First-principles data

single F atom adsorbed on an a-InGaZnO₄ slab bearing 6.9 OH per square nanometre, coverage of 0.86 nm⁻² | r2SCAN+rVV10 (remark: one small patch, and a learned potential made the glass; the surface is metastable, as it has a lower form) | shortest bond from adsorbate F to surface Ga: 1.85 Å
F2 adsorbed on bare β-Ga2O3(010), coverage 0.73 per nm², reacted: split into 2 × F (on Ga), 1 F-F bond opened | r2SCAN+rVV10 (remark: the program warned about an electronic state; the gap nearly closes, so it's sensitive to the cell and method; the surface is metastable, as it has a lower form) | shortest bond from adsorbate F to surface Ga: 1.93 Å